originally bare monoclinic ZrO2(-111) on which O has been replaced by 2 F at 0.8 per nm², recoil ejection of ZrF from the surface, kick along the outward surface normal applied to ZrF as a unit, bridging ligands included, 5 Zr-O, 1 Zr-F and 1 F-Zr surface bonds, Zr 1.15 Å beneath the topmost atom, 1.33 nm² supercell, T = 0 K by DFT-r2SCAN (remark: on a coarse k-mesh that may miss the band edges) => theoretical electronic band gap of the surface slab before the recoil impulse 4.15 eV